According to GGA-PBEsol, Ge substituting for Ga (12-fold site) in YGa3 (R-3m) (1 in 36) has a mean density of states in a window of roughly ±0.4 eV centred on E_F of 0.319 states/eV per atom.
According to MACE-MPA-0 (machine-learned potential), Zn₄Ag₈La (I4/mmm, No. 139) has an elastic stiffness c44 of 8.25 GPa and a Poisson's ratio (Voigt–Reuss–Hill average) of 0.387.
At the r2SCAN+rVV10 level, neutral V_Au (12-fold site) in Bi₂Au₃Mg₈ (Cmmm, No. 65) (26-atom cell, from the pure elements) shows a formation energy E_f of 1.0 eV.
At the HSE06 hybrid DFT level, Pd_Ni in L12 InNi₃ (1 in 24) (remark: doubtful: the cells may be in different spin or electronic states, so their differences needn't come from the stated change) shows a mean density of states in a window of roughly ±0.4 eV centred on E_F of 0.325 states/eV per atom, a spin polarization near the Fermi level of -20.39 %, a net magnetic moment of the simulation cell (spin only) of 11.93 μB and a largest on-site spin moment of 0.781 μB.
According to r2SCAN+SOC, Sn₂Pd₄ScY(11-20) surface (R-3m, No. 166) (11.6 Å film) has a mean density of states in a window of roughly ±0.2 eV centred on E_F of 0.468 states/eV per atom.
At the HISS level, Ga₂MoNb₂(100) surface (P4/mbm, No. 127) (6.7 Å film) shows a calculated band gap E_g of 0.0 eV.
At the HSEsol level, neutral Geᵢ in RbGeVCl₆ (P312, No. 149) (27-atom cell) shows a calculated largest E_g near the Fermi energy of 2.384 eV, a calculated energy of the lowest unoccupied state relative to the highest occupied state of 0.286 eV, a net magnetic moment of the simulation cell (spin only) of 8 μB and a largest on-site spin moment of 2.504 μB.
At the GGA-PBEsol level, Mg_Ir in L12 Ir₃Nb (1 in 24) shows a mean density of states in a window of roughly ±0.4 eV centred on E_F of 0.444 states/eV per atom.